{"formula": "(111)-oriented Co₆BSn₂ surface", "sg": "Fm3̄m", "case": "t_film = 12.9 Å", "xc": "DFT-r2SCAN", "remark": "doubtful", "total magnetic moment per atom [μB per atom]": 0.89}
{"formula": "NbRh", "sg": "Pmma", "xc": "DFT-r2SCAN", "DOS near E_F (about ±0.4 eV) [states/eV per atom]": 0.863}
{"formula": "BaYMn₄P₄", "sg": "P4/mmm", "case": "neutral vacancy on the Mn sublattice (VMn), 40-atom supercell, elemental reference states", "xc": "DFT-r2SCAN", "remark": "doubtful: the cells may be in different spin or electronic states, so their differences needn't come from the stated change", "ΔE_f [eV]": 0.79}
{"formula": "Mg₂Zn₃S₂O₃", "sg": "P1", "xc": "DFT-r2SCAN", "electron effective mass m* [m_e]": 0.25}
{"formula": "La₈PtGe₅", "sg": "I4̄", "case": "neutral vacancy on the Ge sublattice (VGe) (site 2 of 2), 28-atom supercell", "xc": "HISS+SOC", "remark": "doubtful", "calculated occupied-unoccupied gap [eV]": 0.142}
{"formula": "Zn2Cr3AlSe8", "sg": "R-3m", "xc": "DFT-HSE06", "calculated electronic band gap [eV]": 1.39}
{"formula": "ordered Ca₂NCl₀.₅I₀.₅", "sg": "R3̄m", "case": "substitutional O impurity at the N site (ON), 1 of 8 replaced", "xc": "DFT-HSE06", "remark": "doubtful: it includes the strain energy of another functional's geometry", "ΔE_sub [eV]": -2.08}
{"formula": "CuAgCdGeSe₂Te₂", "sg": "P1", "xc": "DFT-r2SCAN", "average volume per atom [A^3/atom]": 27.4}
{"formula": "W₃GeSi₅", "case": "(110) thin film, slab thickness of about 9 Å", "xc": "DFT-r2SCAN", "DOS near E_F (about ±0.2 eV) [states/eV per atom]": 0.429}
{"formula": "MnGe₂", "sg": "I4/mcm", "case": "substitutional Co impurity at the Mn site (CoMn), 1 of 8 replaced", "xc": "DFT-r2SCAN", "remark": "doubtful: the cells may differ in a second way, such as a distortion that only some of them made, so their differences needn't come from the stated change", "ΔE_sub [eV]": -0.21}
{"formula": "YGa₅Al", "sg": "P4/mmm", "case": "substitutional Ca impurity at the Y site (CaY), dopant: Ca, 16.7%", "xc": "r²SCAN+SOC", "remark": "doubtful: the k-mesh, or the interpolation on it, may be too coarse", "DOS near E_F (about ±0.4 eV) [states/eV per atom]": 0.324}
{"formula": "Mn₂Fe₃Co₄Ni₃", "sg": "Cm", "case": "neutral vacancy on the Co sublattice (VCo) (next to 5 Co, 4 Mn and 3 Ni), 36-atom supercell, elemental reference states", "xc": "PET-OMat-S (machine-learned potential)", "ΔE_f [eV]": 1.72}
{"formula": "Y₂ScAu₂", "sg": "P4/mbm", "xc": "r²SCAN+SOC", "remark": "doubtful: it includes the strain energy of another functional's geometry", "formation energy [eV atom⁻¹]": -0.81}
{"formula": "Zr5NO2", "case": "(110) film, about 10 Å thick (on the ordered crystal's own axes), with S for the outermost O", "xc": "DFT-HSE06", "E_vac − E_F [eV]": 3.26}
{"formula": "(112̄0)-oriented Y₄RuCu₂Zn surface", "sg": "R3̄m", "case": "t_film = 4.9 Å", "xc": "DFT-r2SCAN", "DOS near E_F (about ±0.2 eV) [states/eV per atom]": 0.846}
{"formula": "ordered Mo₁.₅W₀.₅S₃", "sg": "Pm", "xc": "SevenNet-l3i5 (machine-learned potential)", "Hill shear modulus [GPa]": 40.10, "aggregate Young's modulus Y (VRH) [GPa]": 105.3, "largest normal-mode wavenumber at the simulation cell's Brillouin-zone center [cm⁻¹]": 402.5, "formation energy referenced to the P21/m phases of Mo₂S₃ and W₂S₃ [meV atom⁻¹]": -0.711, "Poisson's ratio from the Hill-averaged bulk and shear moduli": 0.313, "longitudinal sound velocity v_l (polycrystalline) [km/s]": 4.734}
{"formula": "Ir3RhCo4Al8", "sg": "P4/mmm", "xc": "DFT-r2SCAN", "remark": "doubtful", "formation energy [eV atom⁻¹]": -0.84}
{"formula": "(100)-oriented LaFeCN surface", "sg": "P4/nmm", "case": "t_film = 9.0 Å", "xc": "DFT-r2SCAN", "DOS near E_F (about ±0.2 eV) [states/eV per atom]": 0.427}
{"formula": "(100)-oriented YHOSe surface", "sg": "P2₁/m", "case": "t_film = 15.4 Å", "xc": "DFT-PBEsol", "EA [eV]": 3.11}
{"formula": "Ir₅Co₇", "sg": "Pmm2", "case": "neutral vacancy on the Co sublattice (VCo) (site 4 of 7), 48-atom supercell", "xc": "DFT-r2SCAN", "average nearest-neighbor outward relaxation at the defect site [Å]": -0.026, "largest displacement magnitude among host-lattice atoms [Å]": 0.115}
{"formula": "(101)-oriented ordered Ba₂.₅Ca₀.₅Mg₂ surface", "sg": "P4/mmm", "case": "t_film = 12.7 Å", "xc": "AM05", "calculated electronic band gap [eV]": 0.00}
{"formula": "(110)-oriented Ti₄Ru₅Ga surface", "sg": "P4/mmm", "case": "t_film = 8.6 Å", "xc": "DFT-r2SCAN", "mean distance to the closest neighbouring atom [Å]": 2.556, "distance between the top and bottom atomic planes of the slab [Å]": 6.835, "shortest interatomic distance [Å]": 2.511}
{"formula": "AuO", "sg": "P2₁/c", "xc": "DFT-r2SCAN", "formation energy [eV atom⁻¹]": -0.11}
{"formula": "SrCa5Mg4", "sg": "P4/mmm", "xc": "DFT-PBEsol", "remark": "without LO-TO splitting", "ω_max(Γ) [cm⁻¹]": 202}